First-principles data

Formula  Symmetry  System  Method  ⟨d(B–O)⟩ over 3 O neighbors of the defect B [Å]  d(F–Si) at the defect [Å]
α-quartz SiO2  P3221  B on Si's site next to interstitial F, charge -1, C1 symmetry  HSE06 at r²SCAN's lattice  1.361  1.632